adsorbed cyclo-CH(O)CHCHCHCH on the (10-11) surface of ruthenium was studied in rev-vdW-DF2, where its net Bader charge on the adsorbate equals -0.92 e, its work function change on adsorption (one adsorbate per 0.93 nm²) equals -0.73 eV and its highest harmonic wavenumber of the adsorbate equals 3061 cm-1.